First-principles data

Bi2 Fe1 O6 Ru1 in R-3m, rhombohedral / PBEsol+U / density of states within about 0.2 eV of the Fermi level 0.307 states/eV per atom / spin polarisation near the Fermi level -95.33 % / largest spin moment on one atom 4.191 μB
Hf1 Se6 Ta1 Zr1 in Cm, monoclinic / vdW-DF-C09 / density of states within about 0.2 eV of the Fermi level 0.348 states/eV per atom
Ag1 Cl4 Cu2 in P-42m, tetragonal, at 4 GPa / LAK (remark: doubtful: the average over energy may be far from the value at the Fermi level itself, and can even change the other way) / density of states within about 0.2 eV of the Fermi level 0.980 states/eV per atom
ReRu4Co3 in Cmm2, at 1.5 GPa / DFT-PBEsol / density of states within about 0.2 eV of the Fermi level 1.159 states/eV per atom / spin polarisation near the Fermi level 0.21 % / largest spin moment on one atom 0.473 μB